First-principles data

r²SCAN gives Si: the Si(001) surface with 1 B, 4 P and 1 H added, structure 621654 an energy from the start of -0.92 eV.
r²SCAN predicts that SiO2: α-quartz with 1 F, 1 N and 3 H added, in charge state −1, structure 539f37 has an energy from the start of -1.19 eV.